Calculated properties

With r2SCAN+rVV10, we obtain for rhombohedral LiTl2AsBr6 [R-3] an electron band mass of 0.68 m₀.
Calculations on orthorhombic ErFeB4 [Pbam] with r2SCAN meta-GGA yield a nearest-neighbour spacing d(B–B) of 1.70 Å, a NN Fe–B separation of 2.22 Å and a NN Er–B separation of 2.56 Å.